- La4Pt4MgIn (P4/m): r2SCAN (remark: doubtful) ΔH_mix relative to La2Pt2In (P4/mbm) and La2Pt2Mg (P4/mbm) -2.431 meV atom⁻¹